Simulation summary

| Formula | Space group | System | Method | Highest stable charge [e] | Lowest stable charge [e] |
|---|---|---|---|---|---|
| Ga3AlP4 | P-43m | Mo on Al's site, an ordered alloy | r²SCAN with HSE06 band edges | 1 | -1 |